According to PBEsol, In2CN2O2 [P63/mmc] (remark: doubtful) has an orientationally averaged effective hole mass (harmonic average) of 1.316 m_e.

At the PBEsol level, Zn$_{4}$Mg$_{4}$S$_{7}$Se [No. 156] shows an orientationally averaged effective hole mass (harmonic average) of 0.635 m_e.

According to PBEsol+U, TlNiAlF6 [P312] (+3.6% biaxial strain in the (0001) plane, other dimensions held) has an orientationally averaged effective hole mass (harmonic average) of 1.317 m_e, a maximum local spin moment of 1.795 Bohr magnetons, a strain energy per atom of 17.09 meV/atom and a mean in-plane stress σ$_{∥}$ (positive = tensile) of 4.665 GPa.

At the TASK level, C$_{6}$H$_{12}$O$_{6}$Re$_{2}$S$_{2}$ [No. 2] (pressurized to 4 GPa) shows an orientationally averaged effective hole mass (harmonic average) of 3.502 m_e.